Crystal	Space group	System	Theory	Result	measured
Cu3WSe5	P63/mmc	-	r2SCAN+rVV10	volume 23.4 Å3/atom	-
orthorhombic ordered Ga0.5Al1.5Te3	Pnma	no spin	r2SCAN+rVV10	density ρ 4.85 g/cm^3; cohesive energy Ec 3.38 eV per atom	-
triclinic PtVSbS6	P-1	-	r2SCAN+rVV10	volume 20.5 Å3/atom	-
cubic CaSn3Te4	Pm-3m	-	r2SCAN+rVV10	magnetic moment 0.00 Bohr magnetons per atom	-
Fe3Pd4Au	P4/mmm	-	r2SCAN	magnetic moment 1.39 Bohr magnetons per atom	-
trigonal Co2HfO6	P-31m	-	r2SCAN	volume 9.8 Å3/atom	-
LaZn2	Imma	(011) surface	r2SCAN	surface energy σ 0.78 J/m^2	-
monoclinic LiCrHB2O6	C2/c	-	r2SCAN+U	formation energy -2.17 eV per atom	-
cubic ReSeS	F-43m	-	r2SCAN+rVV10	formation energy -0.41 eV per atom	-
orthorhombic Zr5FeAu2	Pnma	-	r2SCAN	formation energy -0.33 eV per atom	-
orthorhombic ordered CrSeI0.5Br0.5	Pmm2	-	r2SCAN+rVV10	density ρ 5.09 g/cm^3; formation energy with respect to competing phases 11 meV/atom; cohesive energy Ec 3.48 eV per atom	-
orthorhombic K3PdO2	Pnma	-	HSE06	calculated Eg^dir 1.83 eV	-
Bi2Sn3Se3	Pm-3m	-	r2SCAN+rVV10	calculated energy gap 0.00 eV	-
orthorhombic TiW2B4	Immm	-	r2SCAN	magnetic moment 0.00 Bohr magnetons per atom	-
cubic YMo3O6	Ia-3	-	r2SCAN+U	noncollinear stabilization energy relative to the most stable collinear configuration 0.8 meV per magnetic atom; energy lowering due to spin noncollinearity with the structure frozen 2.1 meV per magnetic atom; noncoplanar stabilization energy relative to the most stable coplanar or collinear spin configuration 0.4 meV per magnetic atom; E(trial's own order) − E(lowest order found, collinear or not) 0.8 meV per magnetic atom; angle between the closest noncollinear magnetic moments 120 degrees; resultant moment per magnetic site with spin orientations relaxed 0.00 μ_B	-
Li4Mn2(CO3)3(O2)3	R3c	-	r2SCAN+U	modulus of rigidity 39 GPa; Young's modulus (Y) 98 GPa	-
BaMgO2	Pnma	-	r2SCAN	modulus of rigidity 47 GPa; Young's modulus (Y) 116 GPa	-
beta-Sn	I41/amd	-	r2SCAN+rVV10	density ρ 7.27 g/cm^3; cohesive energy Ec 3.39 eV per atom; N(EF) 0.429 per eV per atom	density = 7.31 g/cm³ (white tin (tetragonal)), cohesive energy = 3.12 eV per atom (sublimation energy)
orthorhombic AcRhO3	Pnma	-	r2SCAN	formation energy -2.36 eV per atom	-
trigonal Ga2Se	P-3m1	-	r2SCAN+rVV10	volume 20.4 Å3/atom	-
NiSb3O6	Pbam	-	r2SCAN+U+rVV10	magnetic moment 0.00 Bohr magnetons per atom	-
Ni2InGaO5	P-1	-	r2SCAN+U	μ0M 0.00 T	-
alpha-SnS	-	scheme: MBD-FI, parts: layers	HSE06+TS (on r2SCAN+rVV10's structures)	exfoliation energy per unit area (HSE06+TS-vdW) 33.0 meV/Å²	-
orthorhombic Y3HfN4	Cmmm	-	r2SCAN	formation energy -1.97 eV per atom	-